Task: estimate the HISS result for a Hf atom occupying a Ta lattice site (Hf_Ta) (10-fold site) in Ta2Ni3 [P4/nmm] (1 out of 16).
Answer: electronic density of states near the Fermi level (within about 0.4 eV) 0.294 states/eV per atom

Task: estimate the DFT (r2SCAN) result for a (001) slab of CoCrP2 [P21/m] (17.3 Å slab).
Answer: electronic density of states near the Fermi level (within about 0.2 eV) 0.722 states/eV per atom

Task: estimate the optB88-vdW result for neutral N in an interstitial position (N_i) in Mg2TiSn [P4/mmm] (relative to the pure elements, supercell of 32 atoms) (remark: doubtful: it includes the strain energy of another functional's geometry).
Answer: defect formation enthalpy ΔH_f -2.59 eV

Task: estimate the DFT (PBEsol) result for a (110) slab of SrFe2ZrO6 [Pmn21] (8.8 Å slab) (remark: not the ground state).
Answer: electronic density of states near the Fermi level (within about 0.2 eV) 0.339 states/eV per atom, spin polarization near the Fermi level -94.76 % and highest spin moment of any atom 3.465 Bohr magnetons

Q: What does rVV10 give for a Nb atom occupying a Ta lattice site (Nb_Ta) in TaAt4 [C2/m] (12.5% Nb doping)?
A: The calculated occupied-unoccupied gap is 0.139 eV.

Task: estimate the MACE-MPA-0 (machine-learned potential) result for Mn3Cr5Fe3Si5 [R3m].
Answer: volume per atom 11.2 Å³/atom

Q: What does DFT (PBEsol) give for a neutral vacant Au site (Va_Au) in AgAuS2 [C2/m] (36-atom supercell) (remark: doubtful: it relaxed to a cell whose proportions differ from the given one's by over 8%)?
A: The electronic density of states near the Fermi level (within about 0.4 eV) is 0.287 states/eV per atom.

Q: What does rMS-RPBEl give for a (110) film of InP (about 10 Å thick)?
A: The E_vac − E_VBM is 5.14 eV.

Q: What does HISS give for a (101) slab of Mg5Y [P4/mmm] (16.7 Å slab)?
A: The work function φ is 3.59 eV.

Task: estimate the HSE12s+SOC result for a (100) slab of LaRhNiSnSb [P4/nmm] (6.6 Å slab).
Answer: calculated bandgap 0.00 eV

Q: What does DFT (r2SCAN) give for a Be atom occupying an Al lattice site (Be_Al) (site 1 of 2) in D022 TaAl3 (6.67% Be doping)?
A: The electronic density of states near the Fermi level (within about 0.4 eV) is 0.204 states/eV per atom.

Q: What does DFT (PBEsol) give for a (100) slab of ErV2Ga4 [I4/mmm] (9.8 Å slab)?
A: The total magnetic moment per atom is 0.38 Bohr magnetons per atom.